Compound & Symmetry & System & Theory & Remark & Result \\
\hline
interstitial Ga in amorphous W2C & - & relaxed from the largest voids, mean over sites & RPBE on r²SCAN geometries & the same calculation in r2SCAN missed its lab check; a learned potential made the glass; an estimate, as the glass settled further at some sites; other atoms move most in some hops; single hops understate the barrier to diffusion & solution energy at the transition state of the lowest-barrier hop (bulk Ga reference) 3.35 eV \\
OSG (SiCOH) with one methyl group per three Si atoms (modeled as Si30C10O55H30) & - & reaction Si-O + H2S → Si-SH + H-O of one molecule with one Si-O bond, at one 1.62 Å bond picked as typical, with the attacked Si bonded to 4 O, and the leaving O to 2 Si at an angle of 137° to the bond & PBE0-D3(BJ) on r²SCAN+rVV10 geometries & the same calculation in r2SCAN+rVV10 missed its lab check on reaction energies; the glass is a bond-switching model; the attacked bond doesn't fully break & ΔE_rxn (vs. free molecule + empty glass, negative = favourable) 1.42 eV \\
a-InGaZnO (In:Ga:Zn = 2:1:3) & - & O atom (bonded to 1 In, 1 Ga and 2 Zn; 2.86 Å from the defect) at an O vacancy holding one H (charge -1; as H on metal; the missing O was bonded to 1 In, 1 Ga and 1 Zn; nearest metals Zn at 1.7 Å, Ga at 1.7 Å, In at 2.3 Å, In at 2.8 Å and Zn at 3.2 Å) & r²SCAN & not checked against measurements; a learned potential made the glass; it may ionize in a larger cell; metals trap two of the electrons, and in HSE06 such forms are almost never as stable as charge +1; without the cell's charged background, about 0.2 eV higher per unit of positive charge; with the core hole its sign may differ & initial-state chemical shift of the O 1s binding energy from its mean in the defect-free film 0.51 eV; O 1s binding energy shift in the initial-state approximation, relative to the same atom without the defect 0.18 eV \\
cubic Cu & Fm-3m & Zr randomly substituted for Cu, 2.9 per 100 lattice sites & PBEsol & - & N(EF) 0.34 states/(eV atom) \\
free-standing (001) slab of polar orthorhombic (Pca21) Hf0.5Zr0.5O2 with 6 cation layers & - & polar axis c, Hf and Zr in alternate planes, 1×2 cell, with 2 × (OH⁻ added on the positive face and H⁺ added on the negative face), doped with 2 Ga for Hf and 1 O vacancy per 53 Å² cell, dopants in the outermost cation layer at the polarization's positive face & r²SCAN on r²SCAN+rVV10 geometries & not checked against measurements & E_sol per Ga (β-Ga2O3 → monoclinic HfO2) 0.072 eV per Ga \\
amorphous In-Zn-O with In:Zn = 1:1 & - & In atom (bonded to 6 O; 3.57 Å from the defect) at an O vacancy (charge 0; the missing O was bonded to 2 In and 2 Zn; nearest metals In at 1.4 Å, Zn at 1.7 Å, In at 2.6 Å, Zn at 2.7 Å and Zn at 3.0 Å) & LAK on r²SCAN geometries & such values missed their lab check, which had only other elements; a learned potential made the glass; it may ionize in a larger cell & ¹¹⁵In quadrupole coupling C_Q (eQV_zz/h) -179 MHz \\
β-Si3N4(0001) with 6.0 OH/nm² and 6.0 NH/nm² & - & band of the O-H stretch of hydrogen-bonded OH bonded to Si (one mode per cell) at the reacting site after the step O-H* + SiMe3(NMe2) → O-SiMe3* + HNMe2, 1.5 nm² cell & r²SCAN+rVV10 & such values missed their lab check in r2SCAN+rVV10; the product may have lower forms & band position (harmonic approximation) 3523 cm^-1; harmonic frequency of the deuterated isotopologue (D replacing H) 2564 cm^-1 \\
reaction Co(iPr-dad)2(g) + 2 SiH4(g) → CoSi2(s) + 6 C2H4(g) + 4 HCN(g) + 6 H2(g) & - & iPr-dad: 1,4-diisopropyl-1,4-diazabutadiene & r²SCAN+rVV10//rev-vdW-DF2 & this method missed its lab check, putting depositions too far uphill & ZPE-uncorrected reaction energy (electronic energies only) 10.56 eV; Gibbs reaction energy at 200 °C, all gases at 1 bar each -0.06 eV; Gibbs reaction energy at 300 °C, all gases at 1 bar each -1.98 eV; Gibbs reaction energy at 400 °C, all gases at 1 bar each -3.91 eV \\